Compound; Space group; Case; Theory; Remark; Result
Mo3 Si2 V3; No. 155; 1/1 superlattice; rVV10; -; density of states within about 0.4 eV of the Fermi level 0.511 states/eV per atom
Ag2 Al1 Y1; No. 225; -; mBEEF; -; density of states within about 0.4 eV of the Fermi level 0.386 states/eV per atom
BaSrZr2As4; P-6m2; 1 + 1 superlattice; TM; -; density of states within about 0.4 eV of the Fermi level 0.215 states/eV per atom
Co1 Ti1; No. 221; -; DFT (LDA); -; "density of states within about 0.4 eV of the Fermi level 1.290 states/eV per atom; largest spin moment on one atom 0.000 μB"
BaLaLuO2; Pmmn; 2 + 2 superlattice; BLYP; -; density of states within about 0.4 eV of the Fermi level 0.816 states/eV per atom
Co2 Ge3 La2 Si3; No. 25; 1/1 superlattice; DFT-r2SCAN; -; density of states within about 0.4 eV of the Fermi level 0.351 states/eV per atom
δ-AuSn; -; -; r²SCAN+D3(BJ)-ATM; -; density of states within about 0.4 eV of the Fermi level 0.322 states/eV per atom
Co1 Pt1 Rh1 W1; No. 28; 2/2 superlattice; DFT-HSE06; -; "density of states within about 0.4 eV of the Fermi level 0.460 states/eV per atom; spin polarisation near the Fermi level 5.92 %; largest spin moment on one atom 2.081 μB"
Fe3Ru; P63/mmc; -; DFT-PBEsol; -; density of states within about 0.4 eV of the Fermi level 1.150 states/eV per atom
Cd1 P1 Sb1; No. 160; -; DFT-r2SCAN; -; density of states within about 0.4 eV of the Fermi level 0.348 states/eV per atom
Sc4Au2ZnAl; R-3m; -; DFT-PBEsol; -; density of states within about 0.4 eV of the Fermi level 0.904 states/eV per atom
Co1 Ni1 Si2; No. 25; 1/1 superlattice; DFT (LDA); -; "density of states within about 0.4 eV of the Fermi level 0.466 states/eV per atom; largest spin moment on one atom 0.001 μB"
Ir1 Nb2 Pt1 Si2; No. 26; 1/1 superlattice; TM; -; density of states within about 0.4 eV of the Fermi level 0.478 states/eV per atom
Mg1 Pt2 Si2; No. 63; -; DFT-HSE06; -; density of states within about 0.4 eV of the Fermi level 0.195 states/eV per atom
C15 TiCo2; -; -; PBEsol+SOC; -; density of states within about 0.4 eV of the Fermi level 1.422 states/eV per atom
Ir1 Ru2 Zr3; No. 123; -; HSE12s; -; density of states within about 0.4 eV of the Fermi level 0.381 states/eV per atom
Nb1 Ta1 Ti2; No. 25; 1/1 superlattice; DFT (LDA); -; density of states within about 0.4 eV of the Fermi level 1.487 states/eV per atom
F1 Mo1 Se2; No. 166; -; SCAN+rVV10; doubtful: the cell's symmetry or starting geometry may have kept it from a lower structure; density of states within about 0.4 eV of the Fermi level 0.508 states/eV per atom
B1 Mn1; No. 141; -; DFT-PBEsol; -; "density of states within about 0.4 eV of the Fermi level 0.748 states/eV per atom; spin polarisation near the Fermi level 26.47 %; largest spin moment on one atom 1.485 μB"
TaPd5; C2/m; -; OFR2; -; density of states within about 0.4 eV of the Fermi level 0.560 states/eV per atom
Ag1 In2 Sn1 Sr1; No. 107; -; DFT-HSE06; -; density of states within about 0.4 eV of the Fermi level 0.198 states/eV per atom
Cu1 Ir1 Ti2 Zr2; No. 25; 2/2 superlattice; HISS; -; density of states within about 0.4 eV of the Fermi level 0.494 states/eV per atom
Al1 Cu1 N1 Sr1; No. 129; -; PBEsol+D3(BJ)-ATM; doubtful; density of states within about 0.4 eV of the Fermi level 0.290 states/eV per atom
MnNbCo4; Pmma; 2 + 2 superlattice; DFT-r2SCAN; -; "density of states within about 0.4 eV of the Fermi level 0.894 states/eV per atom; spin polarisation near the Fermi level -40.59 %; largest spin moment on one atom 3.753 μB"
Mn3 Rh1 Ti4; No. 123; -; DFT-r2SCAN; -; density of states within about 0.4 eV of the Fermi level 0.858 states/eV per atom
Co8 Fe2 Nb1 W1; No. 115; 1/1 superlattice; LDA (VWN); -; "density of states within about 0.4 eV of the Fermi level 1.346 states/eV per atom; spin polarisation near the Fermi level -47.50 %; largest spin moment on one atom 2.459 μB"
Al4 Fe1 Mn1; No. 123; -; r²SCAN+SOC; -; "density of states within about 0.4 eV of the Fermi level 0.584 states/eV per atom; largest spin moment on one atom 2.485 μB; largest orbital moment on one atom, in size 0.030 μB"
Mo1 P1; No. 194; -; vdW-DF2; -; density of states within about 0.4 eV of the Fermi level 0.434 states/eV per atom
Ru2Pt3; R-3m; -; DFT-PBEsol; -; density of states within about 0.4 eV of the Fermi level 1.039 states/eV per atom
C1 Hf2 Mg1; No. 166; -; r²SCAN+SOC; -; density of states within about 0.4 eV of the Fermi level 0.422 states/eV per atom
Hf2 S7 Sn1 Te1 Zr1; No. 6; 2/2 superlattice; r²SCAN+D3(BJ); -; density of states within about 0.4 eV of the Fermi level 0.083 states/eV per atom
Ti2SnC MAX phase; -; -; WC; -; density of states within about 0.4 eV of the Fermi level 0.505 states/eV per atom